Q: What does a mean-field microkinetic model on r2SCAN+rVV10//rev-vdW-DF2 (worse than guessing on published processes) give for thermal ALD of Ir on Ir(211) from Ir(MeCp)(chd), then O3 (doses: 10 Pa for 2 s then 100 Pa for 10 s, with 5 s purges, chd: 1,3-cyclohexadiene) (remark: this model missed its lab check; every site acts as a step edge in the model; the precursor already loosens a ligand as it lands; the model has no sink for the precursor's carbon, so any that stays limits growth; crowding rests on a rough rule; saturation is unsure, as dense layers rebuild the surface; near this end, deposition starts late, within 200 more cycles)?
A: The ALD window start temperature (temperature scan 50 to 400 °C) is 400 °C.